DFT results

With r2SCAN, we obtain for Sc₆Ge (scandium germanide) (C2/c, No. 15) (remark: the magnetic order is undecided) a net spin moment of 0.00 Bohr magnetons per atom. Calculations on Ag₂W₆O₁₉ (silver tungsten oxide) (Cmc2₁, No. 36) with HSE06 yield a net spin moment of 0.00 Bohr magnetons per atom. With r2SCAN, we obtain for TiFeIrSi (titanium iron iridium silicide) (F4̄3m, No. 216) a net spin moment of 0.00 Bohr magnetons per atom. Calculations on SrYO₂ (strontium yttrium oxide) (Pca2₁, No. 29) with r2SCAN (remark: the magnetic order is undecided) yield a net spin moment of 0.02 Bohr magnetons per atom.